Computed values

SiO2 (amorphous, ordinary density, from bond switching), one H2O molecule, at one cell's lowest site, centred 2.32 Å from the nearest atom of the undisturbed glass, closest contact H to O 1.85 Å, at rest | r2SCAN+rVV10 (remark: the glass is a bond-switching model) | harmonic wavenumber of the guest with the glass held still (highest mode) 3660 cm-1 | harmonic wavenumber of the guest with the glass held still (2nd highest mode) 3560 cm-1 | harmonic wavenumber of the guest with the glass held still (3rd highest mode) 1540 cm-1 | harmonic wavenumber of the guest with the glass held still (4th highest mode) 820 cm-1 | harmonic wavenumber of the guest with the glass held still (5th highest mode) 630 cm-1 | harmonic wavenumber of the guest with the glass held still (6th highest mode) 510 cm-1